DFT results

Within rev-vdW-DF2, the reaction 1/2 [Cu(Me-amd)]2(g) → Cu(s) + 1/2 HMe-amd(g) + 1/2 CH3NC(CH3)NCH2(g) (HMe-amd: N,N'-dimethylacetamidine, Me-amd: N,N'-dimethylacetamidinate) (remark: this method missed its lab check, putting depositions too far uphill) is found to have an E$_{elec}$(products) − E$_{elec}$(reactants) of 0.10 eV, a Gibbs free energy of reaction at 200 °C and 1 bar partial pressure of each gas of -0.41 eV, a Gibbs free energy of reaction at 300 °C and 1 bar partial pressure of each gas of -0.51 eV and a Gibbs free energy of reaction at 400 °C and 1 bar partial pressure of each gas of -0.61 eV.

the reaction ZrCpCl3(g) + 11/2 SiHCl3(g) + 5/2 H2(g) → ZrSi2(s) + 7/2 SiCl4(g) + 5/2 C2H4(g) + 11/2 HCl(g) was studied in RPBE//rev-vdW-DF2 (remark: this method missed its lab check, putting depositions too far uphill), where its E$_{elec}$(products) − E$_{elec}$(reactants) equals 5.10 eV, its Gibbs free energy of reaction at 200 °C and 1 bar partial pressure of each gas equals 3.83 eV, its Gibbs free energy of reaction at 300 °C and 1 bar partial pressure of each gas equals 3.52 eV and its Gibbs free energy of reaction at 400 °C and 1 bar partial pressure of each gas equals 3.22 eV.

solid tungsten formation via WCl$_{5}$(g) + 5/2 SiH$_{4}$(g) → W(s) + 5/2 SiCl$_{2}$(g) + 5 H$_{2}$(g) was studied in optB88-vdW//rev-vdW-DF2 (remark: this method missed its lab check, putting depositions too far uphill), where its E$_{elec}$(products) − E$_{elec}$(reactants) equals 0.44 eV, its Gibbs free energy of reaction at 200 °C and 1 bar partial pressure of each gas equals -2.26 eV, its Gibbs free energy of reaction at 300 °C and 1 bar partial pressure of each gas equals -2.76 eV and its Gibbs free energy of reaction at 400 °C and 1 bar partial pressure of each gas equals -3.27 eV.

Within RPBE//rev-vdW-DF2, the reaction Pt(acac)2(g) + 3/4 Zn(C2H5)2(g) → Pt(s) + 3/4 Zn(g) + 7/4 Hacac(g) + 15/8 C2H4(g) + 1/2 CO(g) (Hacac: acetylacetone (enol), acac: acetylacetonate) (remark: this method missed its lab check, putting depositions too far uphill) is found to have an E$_{elec}$(products) − E$_{elec}$(reactants) of 0.56 eV, a Gibbs free energy of reaction at 200 °C and 1 bar partial pressure of each gas of -1.88 eV, a Gibbs free energy of reaction at 300 °C and 1 bar partial pressure of each gas of -2.34 eV and a Gibbs free energy of reaction at 400 °C and 1 bar partial pressure of each gas of -2.79 eV.

Within r2SCAN+rVV10//rev-vdW-DF2, the reaction MoCl5(g) + 5/3 Al(CH3)3(g) → Mo(s) + 5/3 AlCl3(g) + 5/2 C2H6(g) (remark: this method missed its lab check, putting depositions too far uphill) is found to have an E$_{elec}$(products) − E$_{elec}$(reactants) of -6.06 eV, a Gibbs free energy of reaction at 200 °C and 1 bar partial pressure of each gas of -6.26 eV, a Gibbs free energy of reaction at 300 °C and 1 bar partial pressure of each gas of -6.34 eV and a Gibbs free energy of reaction at 400 °C and 1 bar partial pressure of each gas of -6.40 eV.

Within optB88-vdW//rev-vdW-DF2, the reaction of gaseous Mo(CO)₆ with 4 Si₂Cl₆(g) to give solid MoSi₂, 6 SiCl₄(g) and 6 CO(g) (remark: this method missed its lab check, putting depositions too far uphill) is found to have an E$_{elec}$(products) − E$_{elec}$(reactants) of 3.79 eV, a Gibbs free energy of reaction at 200 °C and 1 bar partial pressure of each gas of -0.98 eV, a Gibbs free energy of reaction at 300 °C and 1 bar partial pressure of each gas of -1.88 eV and a Gibbs free energy of reaction at 400 °C and 1 bar partial pressure of each gas of -2.75 eV.

Within rev-vdW-DF2, the reaction Ir(hfac)(CO)2(g) + 10 O3(g) + 5/2 H2(g) → Ir(s) + 7 CO2(g) + 10 O2(g) + 6 HF(g) (hfac: hexafluoroacetylacetonate) (remark: this method missed its lab check, putting depositions too far uphill) is found to have an E$_{elec}$(products) − E$_{elec}$(reactants) of -37.66 eV, a Gibbs free energy of reaction at 200 °C and 1 bar partial pressure of each gas of -43.96 eV, a Gibbs free energy of reaction at 300 °C and 1 bar partial pressure of each gas of -45.35 eV and a Gibbs free energy of reaction at 400 °C and 1 bar partial pressure of each gas of -46.71 eV.

the reaction Rh(EtCp)(chd)(g) + 69/4 O2(g) → Rh(s) + 13 CO2(g) + 17/2 H2O(g) (chd: 1,3-cyclohexadiene) was studied in RPBE//rev-vdW-DF2 (remark: this method missed its lab check, putting depositions too far uphill), where its E$_{elec}$(products) − E$_{elec}$(reactants) equals -70.66 eV, its Gibbs free energy of reaction at 200 °C and 1 bar partial pressure of each gas equals -72.20 eV, its Gibbs free energy of reaction at 300 °C and 1 bar partial pressure of each gas equals -72.61 eV and its Gibbs free energy of reaction at 400 °C and 1 bar partial pressure of each gas equals -73.02 eV.